Computed values

Calculations on the (100) facet of tetragonal ordered Sn0.5Si0.5O2 in No. 113 (d_slab = 6.7 Å) with rigid-ion Morse (force field) yield a surface energy γ of 1.6 J/m2.
With PBE, we obtain for trigonal InSc2N3 in No. 164 a unit-cell edge length a of 3.249 Å and a unit-cell parameter c of 7.856 Å.
Calculations on a neutral Mg-on-Zn antisite in MgZn2O3 in Immm (30-atom cell) with PBEsol yield an average outward breathing displacement of the defect's nearest neighbours of -0.021 Å and a greatest distance moved by any host atom of 0.025 Å.
With SCAN, we obtain for trigonal Sn5HfC6 in No. 157 a directionally averaged hole effective mass (harmonic mean) of 0.390 m_e.
With PBEsol, we obtain for the (101) surface of Gd2BiO2 in I4/mmm (11.2 Å film) an electron work function of 2.2 eV.
With PBEsol, we obtain for monoclinic ordered Hf0.5Ti0.5O2 in No. 4 a minimum interatomic distance of 1.883 Å.
Calculations on a sheet of Ge2SiH (with Cl for the outermost H) with WC yield an ionization potential (IP) of 5.6 eV.
With PBEsol, we obtain for orthorhombic SnZnMgO4 in No. 74 a unit-cell edge length a of 6.078 Å, a cell parameter along the b axis of 6.104 Å, a unit-cell parameter c of 8.599 Å, a volumetric mass density of 5.671 g/cm³, an average nearest-neighbor distance ⟨d_NN⟩ of 2.006 Å and an average bond length from Mg to its 6 closest atoms of 2.084 Å.
Calculations on the (110) surface of vacancy-ordered double perovskite Cs2WCl6 in Fm-3m (3.6 Å film) with r2SCAN yield an electron work function of 4.0 eV.
Calculations on germanium substituting for arsenic (Ge_As) in cubic Ga4As3N in No. 215 (substituted fraction x = 1/12) with PET-MAD-S 1.6 (machine-learned potential) yield a ΔE_sub of 1.2 eV.
With PBE, we obtain for ZrTiSi2 in Pmn21 (remark: doubtful: it includes the strain energy of another functional's geometry) a formation energy of -0.8 eV per atom.
Calculations on IrCo2 in P-3m1 with PBE yield a magnetization M of 1.2 μB/atom.
With GFN1-xTB (tight binding), we obtain for a neutral oxygen vacancy defect (Vac_O) in tetragonal Ti2LiO4 in No. 141 (28-site supercell) an average DOS within approximately ±0.4 eV of the Fermi level of 0.684 states/eV per atom.
With Stillinger-Weber (force field), we obtain for Hg2Zn2Se2TeS in R3m a stiffness matrix element C44 of 22.18 GPa, a largest normal-mode wavenumber at the simulation cell's Brillouin-zone center of 404.2 1/cm, a Poisson's ratio (Voigt–Reuss–Hill average) of 0.332, a longitudinal sound speed in the polycrystalline material of 3.845 km s⁻¹, a polycrystalline transverse sound velocity of 1.928 km s⁻¹ and a θ_D from the mean sound velocity of 217.6 K.
With MACE-MPA-0 (machine-learned potential), we obtain for GeSiS3O in P1 an average volume per atom of 22 Å3/atom.
Calculations on the (001) facet of monoclinic Be2Na2O3 in No. 14 (d_slab = 9.8 Å) with r2SCAN+D3(BJ) yield a calculated direct gap E_g,dir of 3.783 eV.
Calculations on rhombohedral Al6GaN7 in No. 160 with SevenNet-0 (machine-learned potential) yield a K_0 of 198 GPa.
With PBEsol, we obtain for the (100) facet of monoclinic ordered Mg0.6Zn0.4O in No. 12 (d_slab = 13.0 Å) an average nearest-neighbor distance ⟨d_NN⟩ of 2.016 Å, a slab thickness between the outermost nuclei of 12.07 Å and a minimum interatomic distance of 1.865 Å.
Calculations on a (111) film of PtIn2 (about 15 Å thick) with LDA yield an electron work function of 4.4 eV.
With SevenNet-0+D3(BJ) (machine-learned potential), we obtain for the (0001) surface of α-quartz SiO2 in P3221 (7.3 Å film) a surface energy γ of 2.4 J/m2. In experiments on SiO2 (quartz, P3121), the mean surface energy is 0.78 J/m² (powder).
With PBEsol, we obtain for the (11-20) facet of rhombohedral ordered Ga0.5Sc0.5N in No. 160 (d_slab = 8.3 Å) a surface energy γ of 1.5 J/m2.
With r2SCAN, we obtain for hexagonal Nb2VN3 in No. 189 a unit-cell edge length a of 4.999 Å, a unit-cell parameter c of 2.807 Å, a volumetric mass density of 7.620 g/cm³, an average nearest-neighbor distance ⟨d_NN⟩ of 2.161 Å and an average bond length from V to its 6 closest atoms of 2.142 Å.
With rev-vdW-DF2, we obtain for silicon substituting for gallium (Si_Ga) (site 1 of 4) in 4H-GaSe (dopant: Si, 4.17%) a unit-cell edge length a of 3.793 Å, a unit-cell parameter c of 31.93 Å, an average distance from the impurity site to the 4 nearest atoms of 2.397 Å and a relative variation of the volume per atom of -0.382 %.
With PBEsol, we obtain for hexagonal W2VN3 in No. 187 an average DOS within approximately ±0.4 eV of the Fermi level of 0.469 states/eV per atom.